Computed values

* Ir1 Zn4(121) surface (space group #87): DFT (r2SCAN) work function 4.6 eV
* Cu4 Dy1 Hg1(110) surface (space group #216): DFT (r2SCAN) work function 4.3 eV
* Ba1 Cu3 Si2(001) surface (space group #12): DFT (r2SCAN) work function 1.5 eV
* Dy3 Sb2 Te1(001) surface (space group #71): r²SCAN+rVV10 work function 3.0 eV
* Er4C2O (space group R-3m), (0001) surface: r²SCAN+D4 work function 4.1 eV
* TmPdGa2 (space group Cmcm), (131) surface: DFT (r2SCAN) work function 4.1 eV
* MgFeIr (space group Imma), (103) surface: DFT (r2SCAN) work function 4.1 eV
* Ni7 P2 Ta1(103) surface (space group #139), spin polarization neglected: DFT (r2SCAN) work function 4.5 eV
* Hf3 O1 Zn1(150) surface (space group #63): r²SCAN+rVV10 work function 3.8 eV
* 1T-titanium(IV) selenide(0001) surface (space group #164): optB86b-vdW work function 5.5 eV
* Al7 Ca3 Cu2(01-15) surface (space group #166): DFT (r2SCAN) work function 3.4 eV
* Ca1 Ge2 Ni1(111) surface (space group #63), spin polarization neglected: DFT (r2SCAN) work function 4.1 eV
* Li4TaO5 (space group I4/m), (110) surface: DFT (PBEsol) work function 6.0 eV
* Al1 Sr2 Zn2(013) surface (space group #71): DFT (r2SCAN) work function 2.9 eV
* La1 O1 Pb1(101) surface (space group #129): DFT (r2SCAN) work function 3.1 eV
* Cu2 S1 Se2 Sn1(310) surface (space group #36): DFT (r2SCAN) work function 5.2 eV